DFT results

When the reaction Al(CH3CH(CH2)CH3)3* → Al(CH3CH(CH2)CH3)2* + CH3CH(CH2)CH3* on Al-terminated Al3Ti(110) is calculated with harmonic transition-state theory on optB88-vdW//rev-vdW-DF2 (remark: the same calculation in rev-vdW-DF2 missed its lab check on barriers), the log10 of the forward rate constant in s⁻¹ at 200 °C is 12.0, the log10 of the forward rate constant in s⁻¹ at 300 °C is 12.2, the log10 of the forward rate constant in s⁻¹ at 400 °C is 12.2, the log₁₀(k_−1/s⁻¹), reverse step, per site with θ = 1 for each reacting adsorbate, T = 300 °C is 7.7 and the log10 of the fraction of gas-phase collisions with the surface that lead to reaction at 300 °C is 0.0.